## Li-Pd-Cu compound Li2Pd3Cu in #164
DFT (r2SCAN) results
net magnetic moment: 0.00 μB/atom

## Pb4MnSe5 (lead manganese selenide) in #166
r²SCAN+rVV10 results
net magnetic moment: 0.00 μB/atom

## Li2Cd2AlP3 (lithium cadmium aluminum phosphide) in #44
DFT (r2SCAN) results
net magnetic moment: 0.00 μB/atom

## TlZn2(BO3)Br2 in #146
DFT (r2SCAN) results
net magnetic moment: 0.00 μB/atom

## TlOBr in R-3m
r²SCAN+rVV10 results
net magnetic moment: 0.00 μB/atom

## KAg3S2 (potassium silver sulfide) in #227
DFT (r2SCAN) results
net magnetic moment: 0.00 μB/atom

## BaMn2Sb2 in P-3m1
DFT (r2SCAN) results
net magnetic moment: 0.00 μB/atom

## Ca5Rh6Sb6 (calcium rhodium antimonide) in #229
DFT (r2SCAN) results
net magnetic moment: 0.00 μB/atom